## LiInI (#2), wavelength: 633, thickness: 10
r²SCAN+rVV10, for the best-conducting or the mean polarisation results
energy of the lowest plasmon for the best-conducting or the mean polarisation: 3.72 eV